tetragonal Na₂BaMnO₄F (I4/mcm, no. 140) / r²SCAN / formation energy from the elements -2.4 eV per atom
trigonal KBe₄SbO₇ (P3m1, no. 156) / r²SCAN / formation energy from the elements -2.4 eV per atom
K3Ta3O6(BO3)2 (P-62m) / r²SCAN / formation energy from the elements -2.9 eV per atom
orthorhombic CNCl (Pmmn, no. 59) / r²SCAN / formation energy from the elements 0.3 eV per atom
hexagonal Ti₂TlCBi₂ (P6₃/mmc, no. 194) / r²SCAN / formation energy from the elements -0.4 eV per atom
antifluorite K₂Te / r2SCANh / formation energy from the elements -1.3 eV per atom
corundum-type Co₂O₃, no spin / r2SCAN+rVV10 / formation energy from the elements -1.4 eV per atom
TbBS3 (P63/m) / r²SCAN / formation energy from the elements -1.3 eV per atom
orthorhombic Hf₃InN (Cmcm, no. 63) / r²SCAN / formation energy from the elements -1.0 eV per atom
BaSrZr2O6 (P4/mmm) / r²SCAN / formation energy from the elements -3.6 eV per atom
tetragonal CaGd₂N₂ (P4/nmm, no. 129) / r²SCAN / formation energy from the elements -1.4 eV per atom
tetragonal KIr₂Ge₂ (P4/mmm, no. 123) / r²SCAN / formation energy from the elements -0.4 eV per atom
rhombohedral MgNi₃GeSe₂ (R3̄m, no. 166) / r²SCAN / formation energy from the elements -0.4 eV per atom
tetragonal Ba₃Fe₃O₇ (P4/mmm, no. 123) / r2SCAN+U / formation energy from the elements -2.3 eV per atom
monoclinic Li3InCl6 (C2/m) / r²SCAN / formation energy from the elements -1.8 eV per atom
orthorhombic Li₂MgSiS₄ (Pmn2₁, no. 31) / PBE / formation energy from the elements -1.2 eV per atom